{"compound": "wurtzite GaN", "space_group": "P6₃mc", "system": "nearest-neighbor Ca_Ga–Mg_Ga pair, charge -1, spin 1/2, about Cs symmetry, nucleus: Ga with 4 N at 1.93 to 1.95 Å, 4.65 Å from the atom with the most spin, mean of 2 alike", "method": "DD-PBE0 on HSE06 geometries", "remark": "the isotropic part lacks core polarization", "A_iso(⁶⁹Ga) [MHz]": -1.02, "⁶⁹Ga anisotropic hyperfine parameter b (A∥ = a + 2b) [MHz]": 2.70}
{"compound": "InGaZnO4", "space_group": "P2/m", "system": "Mg on Zn's site next to W on In's site, Ga and Zn ordered in rows, charge +2, spin 1/2, on the In site with 6 O at a mean 2.19 Å, about C1 symmetry, nucleus: Ga with 5 O at 1.85 to 2.11 Å, 3.63 Å from the atom with the most spin", "method": "r2SCAN on HSE06 geometries", "remark": "sensitive to the k-mesh; the isotropic part lacks core polarization; in a test radical the isotropic part was over 25% off the all-electron value", "A_iso(⁶⁹Ga) [MHz]": 31.9, "⁶⁹Ga anisotropic hyperfine parameter b (A∥ = a + 2b) [MHz]": 1.44}
{"compound": "4H-SiC", "system": "nearest-neighbor Ga_Si–Mg_Si pair, 4H polytype, charge -1, spin 1, on the hexagonal site of Si and the quasi-cubic site of Si, about C1 symmetry, nucleus: Ga with 4 C at 1.98 to 1.99 Å, part of the defect, 1.98 Å from the atom with the most spin", "method": "DFT-HSE06", "remark": "the ground state is unsure; the isotropic part lacks core polarization", "A_iso(⁶⁹Ga) [MHz]": -48.2, "⁶⁹Ga anisotropic hyperfine parameter b (A∥ = a + 2b) [MHz]": 2.61}
{"compound": "zincblende GaP", "space_group": "F4̄3m", "system": "nearest-neighbor Te_P–V_Ga pair, charge -1, spin 1/2, about Cs symmetry, nucleus: Ga with 4 P at 2.35 to 2.38 Å, 2.35 Å from the atom with the most spin", "method": "r2SCAN on HSE06 geometries", "remark": "the isotropic part lacks core polarization; in a test radical the isotropic part was over 25% off the all-electron value", "A_iso(⁶⁹Ga) [MHz]": -41.4, "⁶⁹Ga anisotropic hyperfine parameter b (A∥ = a + 2b) [MHz]": -1.30}
{"compound": "beta-Ga₂O₃", "space_group": "C2/m", "system": "nearest-neighbor Al_Ga–Be_Ga pair, charge 0, spin 1/2, on the Ga site with 4 O at a mean 1.84 Å and the Ga site with 6 O at a mean 2.00 Å, about C1 symmetry, nucleus: Ga with 6 O at 1.92 to 2.08 Å, 2.08 Å from the atom with the most spin, the higher in isotropic coupling's size of 2 such", "method": "r2SCAN on HSE06 geometries", "remark": "the isotropic part lacks core polarization; in a test radical the isotropic part was over 25% off the all-electron value", "A_iso(⁶⁹Ga) [MHz]": -53.7, "⁶⁹Ga anisotropic hyperfine parameter b (A∥ = a + 2b) [MHz]": -1.18}
{"compound": "cubic GaAs", "system": "nearest-neighbor Zn_Ga–V_As pair, charge -1, spin 1/2, about Cs symmetry, nucleus: Ga with 4 As at 2.45 to 2.46 Å, 4.14 Å from the atom with the most spin, mean of 2 alike", "method": "r2SCAN on HSE06 geometries", "remark": "this charge is never the stable one; the isotropic part lacks core polarization; in a test radical the isotropic part was over 25% off the all-electron value", "A_iso(⁶⁹Ga) [MHz]": 148, "⁶⁹Ga anisotropic hyperfine parameter b (A∥ = a + 2b) [MHz]": 6.51}
{"compound": "wurtzite AlN", "system": "nearest-neighbor Ca_Al–Ga_Al pair, charge +1, spin 1, about C1 symmetry, nucleus: Ga with 4 N at 1.92 to 1.95 Å, part of the defect, 1.95 Å from the atom with the most spin", "method": "r2SCAN on HSE06 geometries", "remark": "the isotropic part lacks core polarization; in a test radical the isotropic part was over 25% off the all-electron value", "A_iso(⁶⁹Ga) [MHz]": -41.9, "⁶⁹Ga anisotropic hyperfine parameter b (A∥ = a + 2b) [MHz]": 1.37}